Formula, Space group, System, Method, Remark, Heat of formation [eV per atom]
MnCoAs4, P2/m, -, DFT (LDA), doubtful: it includes the strain energy of another functional's geometry, -0.3
Mg3SSe5Zn3, Cm, "SL with (m, n) = (2, 2)", PET-OMat-S (machine-learned potential), -, -1.0